With DFT (PBE), we obtain for ZrSnS4 (Cmmm) (remark: doubtful: it includes the strain energy of another functional's geometry) an energy of formation of -0.82 eV per atom.
With DFT (PBEsol), we obtain for Ti2RhAl3 (Pmm2) an energy of formation of -0.55 eV per atom.
With PBE+D3(BJ), we obtain for CaF2 (Pmc21) (remark: doubtful: it includes the strain energy of another functional's geometry) an energy of formation of -3.81 eV per atom. As measured, CaF2 (Fm-3m) has a formation enthalpy of -1220 kJ/mol (298 K).
Calculations on Sb4PO4Cl (C2/m) with DFT (PBEsol) (remark: doubtful: it includes the strain energy of another functional's geometry) yield an energy of formation of -0.92 eV per atom.
Calculations on HfZrSnS6 (P3m1) with optB88-vdW (remark: doubtful: it includes the strain energy of another functional's geometry) yield an energy of formation of -1.38 eV per atom.
Calculations on PdSb (F-43m) with LAK yield an energy of formation of -0.09 eV per atom.
With r²SCAN+rVV10, we obtain for Ti2WMoTe8 (P-6m2) (remark: doubtful: it includes the strain energy of another functional's geometry) an energy of formation of -0.43 eV per atom.
Calculations on WC-type NbN with DFT-LDA (remark: doubtful: it includes the strain energy of another functional's geometry) yield an energy of formation of -1.57 eV per atom. When NbN (phase not stated) is measured, the formation enthalpy is -56.2 kcal/mol (298 K).
With DFT-LDA, we obtain for SrCaAsBr (P4/mmm) an energy of formation of -1.67 eV per atom.
Calculations on Sc2Ni2N3I3 (P-6m2) with PET-OMat-S (machine-learned potential) yield an energy of formation of -0.02 eV per atom.
Calculations on BaSrHf2O6 (Fm-3m) with WC (remark: doubtful: it includes the strain energy of another functional's geometry) yield an energy of formation of -3.55 eV per atom.
Calculations on RuCuAl4 (I422) with optB88-vdW yield an energy of formation of -0.35 eV per atom.
With MACE-MPA-0 (machine-learned potential), we obtain for PtCo3SiS2 (R-3m) an energy of formation of -0.12 eV per atom.
Calculations on NdFe5Ga7 (Imm2) with DFT (PBE) yield an energy of formation of -0.28 eV per atom.
Calculations on Ba2LaNbO6 (C2/m) with DFT (PBE) yield an energy of formation of -3.02 eV per atom.
Calculations on In2GaAlAs4 (R3m) with DFT (PBEsol) yield an energy of formation of -0.26 eV per atom.
With PET-OMat-S (machine-learned potential), we obtain for Zr2InS3 (P-3m1) an energy of formation of -1.26 eV per atom.
Calculations on AlB5N4Sb2 (Cm) with DFT-LDA yield an energy of formation of -0.47 eV per atom.
With DFT-LDA, we obtain for W2MoO9 (Cmmm) (remark: doubtful: it includes the strain energy of another functional's geometry) an energy of formation of -2.37 eV per atom.
With DFT (PBE), we obtain for ordered Cs0.5Rb0.5Cl (P4/mmm) an energy of formation of -1.93 eV per atom.
Calculations on SrAl2SnO6 (R32) with SCAN (remark: doubtful: it includes the strain energy of another functional's geometry) yield an energy of formation of -2.75 eV per atom.
With PET-OMat-S (machine-learned potential), we obtain for PdNi3Ge2Si2 (Pm) an energy of formation of -0.38 eV per atom.
With DFT (PBEsol), we obtain for Cr6PGe5 (R32) an energy of formation of -0.06 eV per atom.
With r2SCAN meta-GGA, we obtain for Al3PAsSb (P3m1) an energy of formation of -0.48 eV per atom.
Calculations on ZrVTe8 (P422) with PET-OMat-S (machine-learned potential) yield an energy of formation of -0.39 eV per atom.
With PET-MAD-S 1.6 (machine-learned potential), we obtain for Hg2ZnSe2Te (Immm) an energy of formation of -0.18 eV per atom.
Calculations on SrCaZrMnO6 (Pmmm) with SCAN (remark: doubtful: it includes the strain energy of another functional's geometry) yield an energy of formation of -3.10 eV per atom.
With optB86b-vdW, we obtain for MnPtNi2 (C2/m) (remark: doubtful: it includes the strain energy of another functional's geometry) an energy of formation of -0.07 eV per atom.
With PET-OMat-S (machine-learned potential), we obtain for Pd3Ni5Ge2Si2 (P3m1) an energy of formation of -0.38 eV per atom.
With vdW-DF, we obtain for ordered SnS0.5Se0.5 (Pmn21) an energy of formation of -0.57 eV per atom.
Calculations on Pt3S2Se4 (C2/m) (C2/m atomic arrangement with 50% mixed pairs) with r²SCAN+rVV10 (remark: doubtful: it includes the strain energy of another functional's geometry) yield an energy of formation of -0.45 eV per atom.
With LAK, we obtain for ZrSi7C5Ge3 (Pm) (remark: doubtful: it includes the strain energy of another functional's geometry) an energy of formation of 0.19 eV per atom.